crystal; symmetry; case; theory; remark; result; experiment
triclinic Ca₇Cu₁₆LiO₃₂; #1; -; r2SCAN+U; -; total magnetic moment per atom 0.02 μB/atom; -
trigonal In₈Te; #164; -; r2SCAN+rVV10; -; "theoretical density 6.94 g/cm3; crystal binding energy relative to isolated atoms 2.68 eV per atom; N(EF) 0.39 per eV per atom"; -
rhombohedral N₆Zr₅; #166; -; DFT (r2SCAN); -; "theoretical density 6.08 g/cm3; crystal binding energy relative to isolated atoms 6.93 eV per atom; N(EF) 0.146 per eV per atom"; -
orthorhombic Ag₂HgS₄Sn; #31; -; hybrid DFT (HSE06); -; calculated Eg^dir 1.03 eV; band gap 1.32 eV (wurtzite-stannite)
Ag15Ta14O42; P-1; -; DFT (r2SCAN); -; volume per atom 12.2 Å3/atom; -
tetragonal ClO₂V; #85; (001) face; r2SCAN+rVV10; -; E_surf 0.21 J/m^2; -
Mg2CdO3; P-3m1; (10-12) surface; DFT (r2SCAN); -; VBM depth below vacuum 5.26 eV; -
PbRh3O6; Cmcm; -; DFT (r2SCAN); -; "theoretical density 7.25 g/cm3; decomposition energy ΔEd (compound minus competing phases) 67 meV/atom; crystal binding energy relative to isolated atoms 4.57 eV per atom; N(EF) 0.39 per eV per atom"; -
triclinic Bi₄O₁₉Rh₆; #1; -; DFT (r2SCAN); -; incompressibility 43 GPa; -
Li3BiNi2O6; Fddd; -; r2SCAN+U; -; total magnetic moment per atom 0.00 μB/atom; -
InAsO4; Cmcm; -; r2SCAN+rVV10; -; volume per atom 12.8 Å3/atom; -
CaTa2O4; Pmm2; -; an optimally tuned hybrid (PBE-based); -; "short-range HFX fraction αSR (tuned) 12.6 %; spread Ω of the Wannier function used in the optimal tuning 5.34 Å²"; -
monoclinic Ca₄GeS₄Se; #11; -; hybrid DFT (HSE06); -; calculated Eg^dir 1.07 eV; -
K4Sc2S5; P21/c; -; r2SCAN+rVV10; -; heat of formation -1.77 eV per atom; -
orthorhombic LaRuSi₂; #63; (010) face; DFT (r2SCAN); -; workfunction 4.63 eV; -
orthorhombic InZr₃; #51; (116) face; DFT (r2SCAN); -; E_surf 1.58 J/m^2; -
triclinic Ca₄CuHf₃O₁₂; #2; -; DFT (r2SCAN); the magnetic order is undecided; "maximum on-site magnetic moment 0.61 μB; magnetisation μ0M 0.05 T; magnitude of the spin polarisation of the Fermi-level density of states 100 %; energy advantage of parallel spin alignment over the best alternative arrangement -0.3 meV per magnetic atom"; -
tetragonal AlRh₂Ti; #139; -; DFT (r2SCAN); -; volume per atom 14.0 Å3/atom; -
orthorhombic O₅TaV; #62; -; r2SCANh; -; total magnetic moment per atom 0.00 μB/atom; -
cubic B₂₀InNi₂₁; #221; -; DFT (r2SCAN); -; "theoretical density 7.21 g/cm3; decomposition energy ΔEd (compound minus competing phases) 5 meV/atom; crystal binding energy relative to isolated atoms 5.57 eV per atom; N(EF) 0.40 per eV per atom"; -
tetragonal Al₂As₄HgSi; #82; -; r2SCAN+rVV10; -; total magnetic moment per atom 0.00 μB/atom; -
hexagonal C₃CaY₂Zr₂; #194; -; DFT (r2SCAN); -; heat of formation -0.60 eV per atom; -
Na4RhH4F; I4/m; -; DFT (r2SCAN); -; heat of formation -0.67 eV per atom; -
orthorhombic BiCa₆Cu₆P₄Sb; #38; -; r2SCANh; -; heat of formation -0.72 eV per atom; -
monoclinic BaPbS₄; #5; -; DFT (r2SCAN); -; "shear modulus 14 GPa; Young's modulus of elasticity 38 GPa"; -
triclinic AsGe₂N₃₉Si₁₈Zn₂₀; #1; -; DFT (r2SCAN); -; optical dielectric constant calculated with r2SCAN 5.15; -
trigonal HfNdO₆Sb; #149; -; hybrid DFT (HSE06); 4f moments left out; total magnetic moment per atom 0.00 μB/atom; -
Cs2YSb4O12F; R-3; -; r2SCAN+rVV10; -; total magnetic moment per atom 0.00 μB/atom; -
tetragonal Al₅KSb₄Te₂; #119; -; the study of doping limits (r2SCAN+rVV10, against HSE06's band edges); -; "p-type doping limit relative to the valence band maximum -0.06 eV; n-type doping limit below the conduction band minimum 0.13 eV; lower of the two doping limits, each measured into the gap from its band edge -0.06 eV"; -
tetragonal BaCa₄InPt₂; #140; -; DFT (r2SCAN); -; heat of formation -0.71 eV per atom; -
orthorhombic Ag₂HgI₂S; #36; (110) face; r2SCAN+rVV10; -; E_surf 0.23 J/m^2; -
cubic Cu₃KO₄; #223; -; r2SCAN+U+rVV10; -; "theoretical density 5.60 g/cm3; decomposition energy ΔEd (compound minus competing phases) 272 meV/atom; N(EF) 0.16 per eV per atom"; -